Computed values

crystal	system	method	remark	isotropic ⁶⁹Ga hyperfine coupling a [MHz]	axial ⁶⁹Ga hyperfine coupling b (A∥ = a + 2b) [MHz]
GaN	nitrogen self-interstitial paired with a boron dopant on a gallium site, charge 0, spin 1/2, about Cs symmetry, nucleus: Ga with 4 N at 1.91 to 2.01 Å, 2.41 Å from the atom with the most spin, mean of 2 alike	r2SCAN on HSE06 geometries	the isotropic part lacks core polarization; in a test radical the isotropic part was over 25% off the all-electron value	73.0	8.20